First-principles data

Calculations on Au₁₂Zn₆Ge (R-3, No. 148) with r2SCAN yield a mean Bader basin volume (Au) of 19.0 Å³, a mean Bader basin volume (Zn) of 11.7 Å³ and a mean Bader basin volume (Ge) of 15.6 Å³.